First-principles data

Mn3Ni9Ga4 in P4/mmm | PBEsol+DMFT at 600 K with a fixed double counting, paramagnetic | theoretical paramagnetic-phase band gap from dynamical mean-field theory 0.0 eV | largest equal-time local moment ⟨m_z²⟩^(1/2) from dynamical mean-field theory (DMFT) 3.65 μ_B | long-time μ_loc (DMFT) 3.49 μ_B
YFe3Al9 in C2/m | r2SCAN+DMFT at 600 K with a fixed double counting, paramagnetic | theoretical paramagnetic-phase band gap from dynamical mean-field theory 0.0 eV | DMFT instantaneous local magnetic moment 1.857 μ_B | long-time μ_loc (DMFT) 0.90 μ_B
Co2AlGe in Fm-3m | PBEsol+DMFT at 600 K with a fixed double counting, paramagnetic | theoretical paramagnetic-phase band gap from dynamical mean-field theory 0.0 eV | DMFT mass enhancement 1.69 | DMFT-calculated electronic heat capacity coefficient per f.u. 25.5 mJ/(mol K²) | largest equal-time local moment ⟨m_z²⟩^(1/2) from dynamical mean-field theory (DMFT) 1.34 μ_B | largest PM-state long-lived site magnetic moment along one axis calculated with DMFT 0.33 μ_B
La5Ir2 in C2/c | PBEsol+DMFT at 600 K with a fixed double counting, paramagnetic | theoretical paramagnetic-phase band gap from dynamical mean-field theory 0.0 eV | DMFT mass enhancement 1.01 | DMFT-calculated electronic heat capacity coefficient per f.u. 18.3 mJ/(mol K²) | largest equal-time local moment ⟨m_z²⟩^(1/2) from dynamical mean-field theory (DMFT) 1.29 μ_B | largest PM-state long-lived site magnetic moment along one axis calculated with DMFT 0.04 μ_B
Fe2CoAl in Immm | r2SCAN+DMFT at 600 K with a fixed double counting, paramagnetic | theoretical paramagnetic-phase band gap from dynamical mean-field theory 0.0 eV | largest equal-time local moment ⟨m_z²⟩^(1/2) from dynamical mean-field theory (DMFT) 2.27 μ_B | largest PM-state long-lived site magnetic moment along one axis calculated with DMFT 1.71 μ_B
La4Ni3Ge in Pmm2 | r2SCAN+DMFT at 600 K with a fixed double counting, paramagnetic | theoretical paramagnetic-phase band gap from dynamical mean-field theory 0.0 eV | DMFT mass enhancement 1.11 | DMFT-calculated electronic heat capacity coefficient per f.u. 18.3 mJ/(mol K²) | largest equal-time local moment ⟨m_z²⟩^(1/2) from dynamical mean-field theory (DMFT) 1.00 μ_B | largest PM-state long-lived site magnetic moment along one axis calculated with DMFT 0.06 μ_B
Cr2B3 in Cmcm, u: 3.9, double counting: fixed, bands: pbesol, kelvin: 600 | PBEsol+DMFT at 600 K with U = 3.9 eV and a fixed double counting, paramagnetic | theoretical paramagnetic-phase band gap from dynamical mean-field theory 0.0 eV | DMFT mass enhancement 1.44 | DMFT-calculated electronic heat capacity coefficient per f.u. 13.9 mJ/(mol K²) | largest PM-state long-lived site magnetic moment along one axis calculated with DMFT 0.54 μ_B | largest equal-time local moment ⟨m_z²⟩^(1/2) from dynamical mean-field theory (DMFT) 1.97 μ_B
MgZn2-type ZrFe2 | r2SCAN+DMFT at 600 K with a fixed double counting, paramagnetic | theoretical paramagnetic-phase band gap from dynamical mean-field theory 0.0 eV | largest equal-time local moment ⟨m_z²⟩^(1/2) from dynamical mean-field theory (DMFT) 2.00 μ_B | largest PM-state long-lived site magnetic moment along one axis calculated with DMFT 0.84 μ_B
Fe4CoAl in P3m1, double counting: fixed, bands: pbesol, kelvin: 600 | PBEsol+DMFT at 600 K with a fixed double counting, paramagnetic | theoretical paramagnetic-phase band gap from dynamical mean-field theory 0.0 eV | largest PM-state long-lived site magnetic moment along one axis calculated with DMFT 2.40 μ_B | largest equal-time local moment ⟨m_z²⟩^(1/2) from dynamical mean-field theory (DMFT) 2.65 μ_B
Ti2GaC MAX phase in P63/mmc | r2SCAN+DMFT at 600 K with a fixed double counting, paramagnetic | theoretical paramagnetic-phase band gap from dynamical mean-field theory 0.0 eV | DMFT mass enhancement 1.12 | DMFT-calculated electronic heat capacity coefficient per f.u. 3.0 mJ/(mol K²) | largest equal-time local moment ⟨m_z²⟩^(1/2) from dynamical mean-field theory (DMFT) 1.53 μ_B | largest PM-state long-lived site magnetic moment along one axis calculated with DMFT 0.06 μ_B
MnGaAl in Amm2 | PBEsol+DMFT at 600 K with a fixed double counting, paramagnetic | theoretical paramagnetic-phase band gap from dynamical mean-field theory 0.0 eV | DMFT mass enhancement 3.20 | DMFT-calculated electronic heat capacity coefficient per f.u. 28.0 mJ/(mol K²) | largest equal-time local moment ⟨m_z²⟩^(1/2) from dynamical mean-field theory (DMFT) 2.36 μ_B | largest PM-state long-lived site magnetic moment along one axis calculated with DMFT 1.40 μ_B
WMn3B4 in Pm | r2SCAN+DMFT at 600 K with a fixed double counting, paramagnetic | theoretical paramagnetic-phase band gap from dynamical mean-field theory 0.0 eV | largest equal-time local moment ⟨m_z²⟩^(1/2) from dynamical mean-field theory (DMFT) 2.37 μ_B | largest PM-state long-lived site magnetic moment along one axis calculated with DMFT 1.55 μ_B
MnAl5 in P-62m | PBEsol+DMFT at 600 K with a fixed double counting, paramagnetic | theoretical paramagnetic-phase band gap from dynamical mean-field theory 0.0 eV | DMFT mass enhancement 1.47 | DMFT-calculated electronic heat capacity coefficient per f.u. 9.0 mJ/(mol K²) | DMFT instantaneous local magnetic moment 2.136 μ_B | long-time μ_loc (DMFT) 0.57 μ_B
Ba3Fe2O6 in Cmce, double counting: fixed, bands: pbesol, kelvin: 600 | PBEsol+DMFT at 600 K with a fixed double counting, paramagnetic | theoretical paramagnetic-phase band gap from dynamical mean-field theory 0.97 eV | largest PM-state long-lived site magnetic moment along one axis calculated with DMFT 3.98 μ_B | largest equal-time local moment ⟨m_z²⟩^(1/2) from dynamical mean-field theory (DMFT) 4.05 μ_B
MnFe2Sn3 in Cmmm | r2SCAN+DMFT at 600 K with a fixed double counting, paramagnetic | theoretical paramagnetic-phase band gap from dynamical mean-field theory 0.0 eV | largest equal-time local moment ⟨m_z²⟩^(1/2) from dynamical mean-field theory (DMFT) 3.15 μ_B | long-time μ_loc (DMFT) 2.83 μ_B
FeCo4Al3 in P4/mmm | r2SCAN+DMFT at 600 K with a fixed double counting, paramagnetic | theoretical paramagnetic-phase band gap from dynamical mean-field theory 0.0 eV | largest equal-time local moment ⟨m_z²⟩^(1/2) from dynamical mean-field theory (DMFT) 2.74 μ_B | largest PM-state long-lived site magnetic moment along one axis calculated with DMFT 2.50 μ_B